With DFT-PBEsol, we obtain for Hf6In2S(111) surface (Fm-3m) (10.5 Å thick layer) a work function Φ of 4.12 eV.
Calculations on Ti4AlGeN2(11-20) surface (P-6m2) (7.4 Å thick layer) with DFT-PBEsol yield a work function Φ of 3.49 eV.
Calculations on VW(001) surface (Imma) (13.0 Å thick layer) with DFT-r2SCAN yield a work function Φ of 4.90 eV.
With DFT-r2SCAN, we obtain for a (001) film of SrPd5Bi2 (about 12 Å thick (on the ordered crystal's own axes), with Pb for the outermost Bi) a work function Φ of 4.10 eV.